Calculated properties

With DFT (PBE), we obtain for a neutral O interstitial in Pb2TiHfO6 (Pmm2) (30-atom cell, from the pure elements) (remark: doubtful: it includes the strain energy of another functional's geometry) a defect formation energy of 1.63 eV. Calculations on a neutral Te monovacancy (V_Te) (site 2 of 5) in monoclinic BiSb3STe5 (Cm, monoclinic) (pure-element reservoirs, 30-atom supercell) with PBE+D3(BJ) yield a defect formation energy of 1.59 eV. With PET-OMAD-S (machine-learned potential), we obtain for a neutral Se-on-S antisite (site 2 of 3) in TiMoS3Se (P3m1) (24-atom cell, from the pure elements) (remark: doubtful: it includes the strain energy of another functional's geometry) a defect formation energy of 0.25 eV. With r2SCAN meta-GGA, we obtain for a neutral F interstitial in wurtzite AlP (P63mc) (36-atom cell, P-rich) a defect formation energy of -1.99 eV. With DFT (PBE), we obtain for a neutral In vacancy in InGaAl2N4 (Pm) (32-atom cell, from the pure elements) (remark: doubtful: it includes the strain energy of another functional's geometry) a defect formation energy of 5.29 eV. With PW91, we obtain for a neutral Ni antisite on the Al site (Ni_Al) (next to 6 Al and 4 Ni) in tetragonal Rh2Ni3Al10 (P4/mmm, tetragonal) (pure-element reservoirs, 30-atom supercell) (remark: doubtful: it includes the strain energy of another functional's geometry) a defect formation energy of 0.24 eV. With AM05, we obtain for a neutral Hf monovacancy (V_Hf) in orthorhombic hafnium oxide (Pca2_1, orthorhombic) (24-atom supercell, O-rich conditions) (remark: doubtful: it includes the strain energy of another functional's geometry) a defect formation energy of 5.44 eV. Calculations on a neutral B interstitial in Ti3O (P-31c) (48-atom cell, Ti-rich) with r2SCAN meta-GGA yield a defect formation energy of -0.69 eV. Calculations on neutral interstitial C (C_i) in alpha-titanium (P6_3/mmc, hexagonal) (pure-element reservoirs, 36-atom supercell) with MACE-MPA-0 (machine-learned potential) yield a defect formation energy of -1.61 eV. Calculations on a neutral Al antisite on the In site (Al_In) in rhombohedral InAlAsSb (R3m, rhombohedral) (pure-element reservoirs, 28-atom supercell) with r2SCAN meta-GGA (remark: doubtful: it includes the strain energy of another functional's geometry) yield a defect formation energy of -0.06 eV. With RPBE, we obtain for a neutral Zr antisite on the Si site (Zr_Si) (site 1 of 2) in tetragonal HfZrSi2O8 (I-4m2, tetragonal) (pure-element reservoirs, 36-atom supercell) (remark: doubtful: it includes the strain energy of another functional's geometry) a defect formation energy of 1.25 eV. Calculations on a neutral N vacancy in Ta5NbN6 (P-6) (36-atom cell, from the pure elements) with DFT (PBE) (remark: doubtful: it includes the strain energy of another functional's geometry) yield a defect formation energy of 3.45 eV. With DFT (PBEsol), we obtain for a neutral As antisite on the Ga site (As_Ga) (site 1 of 2) in orthorhombic Ga3AlN2As2 (Cmm2, orthorhombic) (pure-element reservoirs, 32-atom supercell) a defect formation energy of 1.25 eV. Calculations on a neutral Nb vacancy in YNbO4 (P21) (24-atom cell, from the pure elements) with revPBE (remark: doubtful: it includes the strain energy of another functional's geometry) yield a defect formation energy of 13.52 eV. Calculations on a neutral Se vacancy (site 1 of 2) in InGaAl2Se6 (R3) (30-atom cell, from the pure elements) with DFT (PBEsol) (remark: doubtful) yield a defect formation energy of 2.13 eV. With LAK, we obtain for a neutral N monovacancy (V_N) (site 3 of 4) in trigonal In3GaN4 (P3m1, trigonal) (pure-element reservoirs, 32-atom supercell) (remark: doubtful: it includes the strain energy of another functional's geometry) a defect formation energy of 2.67 eV. With SCAN, we obtain for a neutral Mn antisite on the As site (Mn_As) (next to 6 Mn and 3 Pd) in trigonal MnPdAs (P31m, trigonal) (pure-element reservoirs, 27-atom supercell) (remark: doubtful: it includes the strain energy of another functional's geometry) a defect formation energy of 2.26 eV. Calculations on a neutral Cu monovacancy (V_Cu) in L11 NiCu (32-atom supercell, Cu-rich conditions) with r2SCAN meta-GGA yield a defect formation energy of 1.39 eV. Calculations on a neutral Ge antisite on the Si site (Ge_Si) in tetragonal Ge2SiN4 (I-42d, tetragonal) (pure-element reservoirs, 28-atom supercell) with PET-OMat-S (machine-learned potential) yield a defect formation energy of 2.50 eV. Calculations on a neutral Se antisite on the S site (Se_S) in trigonal WMoSSe3 (P3m1, trigonal) (pure-element reservoirs, 24-atom supercell) with PBE+D3(BJ) yield a defect formation energy of 0.54 eV. Calculations on a neutral Co vacancy in inverse Heusler Mn2CoSi (F-43m) (32-atom cell, from the pure elements) with DFT (PBE) (remark: doubtful) yield a defect formation energy of 0.80 eV. Calculations on neutral interstitial O (O_i) in hcp ruthenium (pure-element reservoirs, 36-atom supercell) with r2SCAN meta-GGA (remark: doubtful: it includes the strain energy of another functional's geometry) yield a defect formation energy of 1.54 eV. With DFT (PBEsol), we obtain for neutral interstitial B (B_i) in rock-salt zirconium nitride (32-atom supercell, Zr-rich conditions) a defect formation energy of 3.93 eV. Calculations on a neutral Si antisite on the C site (Si_C) (next to 3 Hf and 1 Si) in hexagonal HfSiC2 (P6_3mc, hexagonal) (pure-element reservoirs, 32-atom supercell) with MACE-MPA-0 (machine-learned potential) (remark: doubtful: it relaxed to a cell whose proportions differ from the given one's by over 8%) yield a defect formation energy of 3.37 eV.